{"formula": "clean α-Al2O3(0001)", "case": "Si atom (bonded to 3 C and Cl) of intact adsorbed SiMe3Cl, surface coverage 0.73 nm⁻²", "xc": "r2SCAN ΔSCF on r2SCAN+rVV10 geometries", "remark": "not checked against measurements; at best metastable, as a reacted form is lower", "ΔEB(Si 2p3/2) relative to Si bound to one Cl and 3 C in gaseous (CH3)3SiCl [eV]": 0.12, "initial-state part of the Si 2p3/2 shift (relative to Si bonded to 3 C and Cl in gaseous SiMe3Cl) [eV]": 0.93, "final-state (screening) part of the Si 2p3/2 shift (relative to Si bonded to 3 C and Cl in gaseous SiMe3Cl) [eV]": -0.81}
{"formula": "amorphous SiO2 with a surface OH density of 4.1 nm⁻²", "case": "Si atom (bonded to 2 Cl, and to O of the surface) of intact adsorbed SiCl2, surface coverage 0.69 nm⁻²", "xc": "PBEsol ΔSCF on r2SCAN+rVV10 geometries", "remark": "not checked against measurements; one small patch, and a learned potential made the glass; the surface is metastable, as it has a lower form; at best metastable, as a reacted form is lower", "Si 2p3/2 CLS relative to Si coordinated to 2 Cl in an isolated SiCl2 molecule [eV]": -1.40}